First-principles data

Within r²SCAN, Sc2Se2O6ClF [Pm, #6] is found to have an average distance from F to its 2 nearest neighbors of 2.459 Å and an average distance from Cl to its 2 nearest neighbors of 2.464 Å. Within r²SCAN+D3(BJ), I4BrF3 [Imm2, #44] is found to have an average distance from F to its 2 nearest neighbors of 2.190 Å.